Computed values

compound, space group, case, theory, remark, result
tetragonal In-Zr-Ti compound InZr2Ti, P4/mmm, -, TPSS, -, theoretical VBM–CBM gap 0.0 eV
ZrCuSiAs-type CeCuOSe, P4/nmm, on the lattice of CeCuOTe, DFT-PBEsol, without LO-TO splitting, ω_max(Γ) 388 1/cm